DFT results

| formula | space group | theory | remark | formation energy from the elements [eV atom⁻¹] |
|---|---|---|---|---|
| ordered Mg0.5Cd0.25Hg0.25S0.5Se0.5 | #25 | r2SCAN | - | -1.03 |
| Ta2Hf2GeSi | P4mm | LDA | doubtful: it includes the strain energy of another functional's geometry | -0.28 |
| TaPt2Se4STe | Cm | r²SCAN+D3(BJ) | - | -0.50 |
| HfCdNAs | R-3m | HSE06 | doubtful: it includes the strain energy of another functional's geometry | -0.76 |
| intermetallic Hf2Ru | #123 | PBEsol | - | -0.48 |
| In2AgAsSe2 | #119 | PBEsol | - | -0.30 |
| intermetallic Zr2WAu | #225 | PET-OMat-S (machine-learned potential) | - | -0.16 |
| chromium palladium platinum nitride Cr6PdPtN2 | #225 | r2SCAN | - | -0.10 |